InY<sub>8</sub>Se<sub>4</sub> (space group I4/m)
functional: r2SCAN with the coupling to phonons
Sommerfeld coefficient γ in r2SCAN, with any correction for spin-orbit coupling: 19.60 mJ/(mol K²)